Computed values

Sn<sub>4</sub>AgRb<sub>3</sub> in Pmmn, No. 59 was studied in r2SCAN+rVV10, where its energy separation between the highest and second-highest valence bands at the VBM k-point equals 0.00 eV, its minimum interband spacing to the next-higher band over near-edge electron states equals 0.00 eV, its minimum splitting between the top two valence bands near the VBM equals 0.00 eV, its average effective mass of the heavier carrier equals 0.46 m₀ and its e–h directional contrast equals 4.4. Ni<sub>3</sub>CuO<sub>4</sub> in I4/mmm, No. 139 was studied in r2SCAN+U, where its volume equals 9.2 Å^3/atom. Within hybrid DFT (HSE06), yttrium indium oxide (YInO<sub>3</sub>) in R-3, No. 148 is found to have a magnetic moment per atom of 0.00 μB per atom. strontium diboride (SrB<sub>2</sub>) in P6/mmm, No. 191 was studied in DFT (r2SCAN), where its volume equals 14.0 Å^3/atom.